Task: estimate the PBEsol0 result for ordered Ge0.5Si0.5C in P63mc, no. 186.
Answer: calculated smallest direct gap 5.382 eV

Task: estimate the GW (G₀W₀@PBEsol) result for GeHfO8SnZr in Pm, no. 6 (-1.5% uniaxial strain along [001]).
Answer: calculated smallest direct gap 3.854 eV

Task: estimate the HSE06@PBE result for rubidium auride (RbAu) in Pm-3m, no. 221 (+0.75% biaxial strain in the (001) plane).
Answer: calculated smallest direct gap 2.045 eV

Q: What does HSE06 give for BiLuOS2 in P4/nmm, no. 129 (on the lattice of LaOBiS2)?
A: The calculated smallest direct gap is 1.309 eV.

Task: estimate the HSE06@PBE result for ordered AgCl0.5I0.5 in R-3m, no. 166.
Answer: calculated smallest direct gap 1.732 eV

Task: estimate the HSE06@PBE result for HfSSe in P3m1, no. 156 (-4.5% uniaxial strain along [0001]).
Answer: calculated smallest direct gap 2.300 eV

Q: What does HSEsol give for MgSe3Te3Zn5 in P3m1, no. 156?
A: The calculated smallest direct gap is 1.601 eV.

Task: estimate the B3LYP result for Al7P3As2Sb2 in R3m (-4.5% biaxial strain in the (0001) plane).
Answer: calculated smallest direct gap 1.696 eV